Computed values

r²SCAN+rVV10//rev-vdW-DF2 run on flake-C10 adsorbed on Ru(0001), flake-C10: two fused rings of six bare carbon atoms (remark: the same calculation in rev-vdW-DF2 missed its lab check) finished: formation energy (against CH4(g) and H2(g)) = 17.96 eV
optB88-vdW//rev-vdW-DF2 run on CH2C(O)CC(C)O_ads on molybdenum (321) (remark: the same calculation in rev-vdW-DF2 missed its lab check) finished: formation energy (against CH4(g), H2O(g) and H2(g)) = 3.48 eV